Crystal; System; Functional; Remark; Surface-modification-induced change in vacuum level relative to the electrostatic potential at the slab center [eV]
germanium (100)-(2×1) with a single hydrogen on each dimer atom, after 4.7 H per nm² are replaced by fluorine; simulation cell with a 1.28 nm² cross-section parallel to the surface; RPBE//r²SCAN+rVV10; r2SCAN+rVV10 missed its lab check on level shifts; 1.69